With r²SCAN, we obtain for BaCuZn2 (Cmcm) (-0.75% uniaxial strain along [100]) a volume of 22.7 Å³ per atom.
With r2SCAN+D4, we obtain for C3Br5AuClN (P21/m) (remark: doubtful: it includes the strain energy of another functional's geometry) a formation energy of 0.06 eV per atom.